Calculated properties

formula, functional, Mo-F distance (reacting bond in the first reactant) [Å], Mo-F Mayer bond order (reacting bond in the first reactant), Hirshfeld charge on the Mo in the first reactant [e], H-N distance (reacting bond in the second reactant) [Å], H-N Mayer bond order (reacting bond in the second reactant)
protonolysis reaction MoF5 + (CH3)3CNH2 → Mo((CH3)3CNH)F4 + HF in the gas phase, ωB97X-D3(BJ), 1.81, 0.96, 1.08, 1.02, 0.99